Simulation summary

r²SCAN predicts that the (110) facet of tetragonal Rh2SrP4 [I4/mmm, #139] has a surface formation energy of 0.69 J/m^2.